DFT (PBEsol) predicts that Sr2ZrTiO6 (Pmm2) has a volume of 13.1 Å³/atom.
PBE+U predicts that Sr3Ni2O5 (Immm) (+2.4% biaxial strain in the (100) plane, other dimensions held) has a magnetization M of 0.14 μB/atom.
GFN1-xTB (tight binding) gives ordered Zr$_{0.25}$Ti$_{0.75}$N (R$\bar{3}$m, No. 166) a volume of 9.5 Å³/atom.
vdW-DF2 predicts that an isolated sheet of CdI$_{2}$ (biaxially strained in plane by +2%) has an ionisation energy of 6.81 eV.
DFT (PBE) gives NaBaGaF6 (P312) a D$_{calc}$ of 3.774 g/cm^3, a mean NN distance of 2.056 Å, a lattice parameter a of 5.662 Å, a lattice parameter c of 5.453 Å and an average Na-site bond length (6 nearest neighbors) of 2.297 Å.
DFT (PBEsol) predicts that ordered InP$_{0.4}$As$_{0.6}$ (R3m, No. 160) (under biaxial strain of -0.75% in the (11$\bar{2}$0) plane) has an energy difference ΔE with respect to the unstrained lattice of 1.090 meV per atom and a mean in-plane stress (negative in compression) of -0.853 GPa.
PET-OMat-S (machine-learned potential) predicts that InAl$_{4}$P$_{3}$As$_{2}$ (R3m, No. 160) (under biaxial strain of +1.6% in the (0001) plane) has an energy difference ΔE with respect to the unstrained lattice of 5.598 meV per atom and a mean in-plane stress (negative in compression) of 2.387 GPa.
PET-MAD-S 1.6 (machine-learned potential) gives Ga6SbPTe4 (C2/m) a Hill shear modulus of 30.10 GPa, a Young's modulus (Voigt–Reuss–Hill average) of 76.37 GPa, a ν$_{H}$ of 0.269, a speed of sound (longitudinal, polycrystalline) of 3.850 km/s, a transverse acoustic velocity v$_{T}$ in polycrystalline form of 2.166 km/s and a Debye temperature Θ$_{D}$ from the average sound velocity of 251.1 K.